{"compound": "Ge2Te3", "space_group": "P-31m", "system": "neutral Te vacancy, Te-rich", "method": "r²SCAN+rVV10", "formation energy [eV]": 0.92}
{"compound": "CaCu5In", "space_group": "Pnma", "method": "DFT (r2SCAN)", "calculated energy gap [eV]": 0.00}